Simulation summary

With DFT (r2SCAN), we obtain for AuInSiTe4 in C2 a volume of 34.9 Å³ per atom.
With r²SCAN+U, we obtain for a (101) slab of perovskite sodium trifluoromanganate a surface energy of 0.56 J/m².